DFT results

Formula  Symmetry  System  Method  Remark  Result
V₂Al₃  C2/m  ε_[001] = -2%, uniaxial  r2SCAN meta-GGA  without LO-TO splitting  highest-frequency Γ mode without LO–TO splitting 385 cm-1
Sr₄Pt  P2/m  fixed Ba₄Pt cell  HSE06 hybrid DFT  -  lowest Γ-point phonon frequency excluding acoustic modes (imaginary reported as negative) 21.78 cm-1